First-principles data

Calculations on Zr2N2O [I4/mmm] with vdW-DF3-opt1 (remark: doubtful) yield a hole eff. mass (directional harmonic avg.) of 0.748 m0.
With hybrid DFT (HSE06), we obtain for Si7Ge9 [P3m1] a computed bandgap energy of 0.75 eV.
With TPSS, we obtain for ZrMo2SiC4 [P3m1] (remark: doubtful: it includes the strain energy of another functional's geometry) a formation energy per atom of 0.08 eV/atom.
Calculations on HgZn7S4Se4 [P3m1] with MN12-SX yield a computed bandgap energy of 1.19 eV.
Calculations on PtRhB2 [I-4m2] (1.5 GPa) with DFT (PBEsol) yield a mean atomic volume of 13.1 A^3/atom.
Calculations on BaHfSe3 [P-1] with r2SCAN+rVV10+SOC yield a computed bandgap energy of 0.39 eV.
With DFT (r2SCAN), we obtain for orthorhombic lanthanum gallate (remark: doubtful: the cell and its end members may not have kept one structure) an energy of mixing ΔE_mix (reference states: La2O3 and Ga2O3, both in space group Pbcn) of -147.4 meV atom⁻¹.
With DFT (r2SCAN), we obtain for Ti2CoPtNi2Zn2 [C222] a formation energy per atom of -0.49 eV/atom.
Calculations on Ti2NbSi2 [P4/mbm] with hybrid DFT (HSE06) yield an electronic density of states near the Fermi level (within about 0.2 eV) of 0.340 states/eV per atom.
With BEEF-vdW, we obtain for TiRuIrPt [Pmmm] a mean atomic volume of 14.7 A^3/atom.
With DFT (PBEsol), we obtain for magnesium orthovanadate (Mg3V2O8) [Cmce] ([001] axis strained uniaxially by +3.6%) (remark: without LO-TO splitting) a highest-frequency Γ mode without LO–TO splitting of 908 cm-1.
Calculations on CaNiAgSi2 [I-4m2] with hybrid DFT (HSE06) yield a computed bandgap energy of 0.00 eV.
Calculations on HfTiSe4 [Pmn21] with PET-OMat-S (machine-learned potential) yield a formation energy per atom of -1.05 eV/atom.
Calculations on Au3Ag [I4/mmm] with HISS yield a computed bandgap energy of 0.00 eV.
Calculations on Sr2CoZnO2Se2 [P3m1] (-1.5% strain along the [11-20] axis, no transverse cell relaxation) with hybrid DFT (HSE06) (remark: not the ground state; without LO-TO splitting) yield a highest-frequency Γ mode without LO–TO splitting of 634 cm-1.
With HISS, we obtain for potassium metagallate (KGaO2) [Pna21] an elastic-constant Debye temperature T_D of 391.0 K.
With DFT (r2SCAN), we obtain for CsCu2BiCl6 [R-3] a mean atomic volume of 33.3 A^3/atom.
Calculations on Y2SSe2 [Immm] with MS2 yield a hole eff. mass (directional harmonic avg.) of 0.456 m0.
Calculations on Sr2BiSbO6 [R-3] with hybrid DFT (HSE06) yield a lowest ω_opt(Γ) (< 0 if imaginary) of 72.62 cm-1.
With SevenNet-l3i5 (machine-learned potential), we obtain for Ag8Al [I4/mmm] a mean atomic volume of 17.7 A^3/atom.
With DFT (r2SCAN), we obtain for TiMnSn2O8 [Immm] a magnetic moment per atom of 0.25 μB per atom.
With r2SCAN+SOC, we obtain for InB3AsSb3 [P3m1] an electronic density of states near the Fermi level (within about 0.2 eV) of 0.250 states/eV per atom.
With PET-OMAD-S (machine-learned potential), we obtain for Al2ScPd3 [P4/mmm] an isotropic shear modulus μ (Hill approximation) of 46.91 GPa, an isotropic Young's modulus in the Voigt–Reuss–Hill (VRH) scheme of 126.3 GPa, an elastic stiffness constant C11 of 166.6 GPa, an elastic stiffness constant C12 of 119.2 GPa, an elastic stiffness constant C13 of 116.9 GPa and an elastic stiffness constant C33 of 195.9 GPa.
Calculations on SrMg2As2O8 [R-3] with DFT (PBEsol) yield a mean atomic volume of 12.1 A^3/atom.